Crystal & Symmetry & System & Method & Remark & Surface energy γ [J/m^2] \\
\hline
Ti-Nb compound Ti2Nb & I4/mmm & (001) surface plane, 13.1 Å film & r2SCAN & - & 1.7 \\
magnesium cadmium telluride (MgCdTe2) & Pmc21 & (110) surface plane, 15.8 Å film & MACE-MPA-0+D3(BJ) (machine-learned potential) & - & 0.4 \\
Rb2Te5 & C2/m & (001) surface, 5.1 Å film & r2SCAN & - & 0.2 \\
Sc-Co-Au compound Sc4Co2Au & R-3m & (0001) surface plane, 14.2 Å film & HSE06 & doubtful: it includes the strain energy of another functional's geometry & 1.3 \\
UCuAs2 & P4/nmm & (100) surface, 3.9 Å film & PET-OMat-S (machine-learned potential) & - & 1.0 \\
Y3AsS2(100) surface & Immm & 7.9 Å film & HSE06 & doubtful: it includes the strain energy of another functional's geometry & 1.2 \\
tantalum tungsten carbide (TaWC2) & P-6m2 & (11-20) surface plane, 4.4 Å film & PBEsol & - & 3.6 \\
lanthanum ruthenium silicide (LaRuSi2) & P21/m & (010) surface plane, 8.2 Å film & HISS+SOC & doubtful: it includes the strain energy of another functional's geometry & 1.6 \\
HgGa4As4S(11-20) surface & R3m & 8.0 Å film & HSE06 & - & 0.5 \\
strontium copper nickel fluoride (SrCuNiF6) & C2 & (100) surface plane, 8.1 Å film & PBEsol & - & 0.5 \\
zinc niobium fluoride (ZnNbF6) & P312 & (11-20) surface plane, 7.5 Å film & r2SCAN & - & 0.8 \\
zircon-type PrCrO4(110) surface & - & 7.7 Å film & SOGGA & doubtful: it includes the strain energy of another functional's geometry & 0.7 \\
niobium palladium sulfide (Nb3PdS6) & R-3 & (11-20) surface plane, 8.7 Å film & HSE06 & doubtful: it includes the strain energy of another functional's geometry & 0.2 \\
half-Heusler GdPdBi(110) surface & - & 4.7 Å film & MACE-MPA-0 (machine-learned potential) & - & 0.9 \\
francium zinc arsenide (FrZnAs) & P-6m2 & (11-20) surface plane, 8.5 Å film & PBEsol & - & 0.3 \\
YTaN2O(110) surface & Pmc21 & 12.5 Å film & r2SCAN & - & 1.5 \\
Ag2ClBr(010) surface & Fmm2 & 17.7 Å film & r2SCAN & - & 0.1 \\
BaCoO2 & P3121 & (10-10) surface, 11.5 Å film & r2SCAN & doubtful: the cell isn't fully relaxed & 0.8 \\
Mg4Ir2GeSi(11-20) surface & P-6m2 & 8.4 Å film & HSE06 & doubtful: it includes the strain energy of another functional's geometry & 1.4 \\
RuH & Fm-3m & (110) surface, 7.0 Å film & HSE06 & doubtful: it includes the strain energy of another functional's geometry & 2.6 \\
Nb5Se4 & I4/m & (001) surface, 5.1 Å film & PBEsol & - & 1.5 \\
strontium palladium phosphide (SrPdP) & P63/mmc & (11-20) surface plane, 4.1 Å film & PET-MAD-S 1.6 (machine-learned potential) & - & 1.0 \\
SrNiSi2 & R3m & (11-20) surface, 9.7 Å film & PET-OMat-S (machine-learned potential) & - & 0.8 \\
fergusonite LuNbO4 & C2/c & (010) surface, 5.4 Å film & PBEsol & - & 1.3 \\